{"formula": "cubic CsGeBr3", "xc": "PBEsol+D3", "bulk modulus [GPa]": 31}
{"formula": "Ti6AlSiC4", "sg": "P-6m2", "case": "at 8 GPa", "xc": "revPBE", "mean density of states in a window of roughly ±0.4 eV centred on EF [states/eV per atom]": 0.302}
{"formula": "Ru4CuAl5", "sg": "P-6m2, no. 187", "xc": "DFT-PBEsol", "V/N [Å³ per atom]": 13.7}
{"formula": "ZnSiN2", "sg": "P3m1, no. 156", "case": "+2% biaxial strain in the (11-20) plane", "xc": "PET-MAD-S 1.6 (machine-learned potential)", "remark": "without LO-TO splitting", "highest phonon wavenumber at q = 0 (without LO–TO splitting) [cm⁻¹]": 994}
{"formula": "GaAl5PAs5", "sg": "Cm, no. 8", "xc": "MACE-MPA-0 (machine-learned potential)", "Hill-averaged shear modulus GH [GPa]": 36.53, "VRH-averaged elastic modulus E [GPa]": 95.59, "polycrystalline Poisson's ratio ν (Hill average)": 0.308, "hardness (Vickers, empirical estimate) [GPa]": 5.516, "longitudinal sound velocity vl (polycrystalline) [km/s]": 5.985, "polycrystalline transverse sound velocity [km/s]": 3.150}
{"formula": "BSb", "sg": "F-43m, no. 216", "xc": "B3LYP", "calculated bandgap energy [eV]": 1.94}
{"formula": "K2Zn6O7", "sg": "P42/mnm, no. 136", "case": "-1.5% biaxial strain in the (100) plane", "xc": "DFT-r2SCAN", "energy relative to the unstrained structure [meV atom⁻¹]": 1.416, "avg. in-plane stress (+ = tension) [GPa]": -2.309}
{"formula": "hexagonal CdS", "xc": "AM05", "directionally averaged hole effective mass (harmonic mean) [m_0]": 0.336, "experimental value": "hole mass 0.81 m_e (300 K)"}
{"formula": "HfZrTi2O8", "sg": "C222, no. 21", "case": "+3.6% uniaxial strain along [001], other dimensions held", "xc": "DFT-PBEsol", "mean nearest-neighbour (NN) spacing [Å]": 1.998, "shortest Zr–neighbor distance in the first coordination shell [Å]": 2.058, "longest Zr–X distance (X = first-shell neighbor) [Å]": 2.157}
{"formula": "InGaAl2O6", "sg": "R3, no. 146", "xc": "MACE-MPA-0+D3(BJ) (machine-learned potential)", "bulk modulus [GPa]": 207}
{"formula": "RuNbO4", "sg": "Cmmm, no. 65", "case": "+4.5% shear strain between [100] and [001]", "xc": "DFT-PBE", "total magnetic moment per atom [μB per atom]": 0.17}
{"formula": "Hf3TiB4", "sg": "Cmmm, no. 65", "case": "at 6 GPa", "xc": "DFT-PBEsol", "V/N [Å³ per atom]": 12.8}